formula & space group & system & theory & surface energy [J/m²] \\
\hline
Ta11PdSi24 & C2, No. 5 & (13-1)-oriented surface & r2SCAN & 2.06 \\